Simulation summary

CH adsorbed on Al-terminated D023-ZrAl3(110) was studied in optB88-vdW//rev-vdW-DF2 (remark: the same calculation in rev-vdW-DF2 missed its lab check), where its formation energy (against CH4(g) and H2(g)) equals 0.99 eV.
S substituting for O near the interface of amorphous Al2O3 on single-layer MoS2 (6.6 Å into the amorphous Al2O3 from interface 1, at a site bonded to 3 Al, Fermi level at the VBM of monolayer MoS2, against orthorhombic S8 and O2 molecules) was studied in HISS (remark: one site in one model; includes a wider rearrangement of the stack; not checked against measurements), where its formation energy (charge +2) equals 2.23 eV.
HCO* on Mo(110) at an acac precoverage of 2.3 nm⁻² (1.75 nm² cell, acac: acetylacetonate) was studied in RPBE//rev-vdW-DF2 (remark: the same calculation in rev-vdW-DF2 missed its lab check on clean surfaces; the layer rearranges into a higher form than its reference, and a lower one may exist; the layer has a lower arrangement that the search missed), where its formation energy (against CH4(g), H2O(g) and H2(g)) equals 1.52 eV.
In_i at the a-SiO2/a-InGaZnO4 interface (model no. 2) (3.7 Å into the amorphous SiO2 from interface 2, bonded to 4 O at charge +3, bonded to 1 O at charge +1, Fermi level at the VBM of amorphous InGaZnO4, against tetragonal In) was studied in HSE06 (remark: one site in one model; includes a wider rearrangement of the stack; not converged with the cell's size; an unsure charge correction; a hybrid's energy for a metal is a doubtful reference; not checked against measurements), where its formation energy (charge +3) equals -8.27 eV.